First-principles data

Calculations on electrons as charge carriers in LiSi2B (P42/nmc) with HSE06+SOC yield a Seebeck coefficient α for a doping density of 1e+18/cm³ at 300 K of -616 μV/K, a Seebeck coefficient α for a doping density of 1e+19/cm³ at 300 K of -419 μV/K, a Seebeck coefficient α for a doping density of 1e+20/cm³ at 300 K of -232 μV/K and a Seebeck coefficient α for a doping density of 1e+21/cm³ at 300 K of -95 μV/K.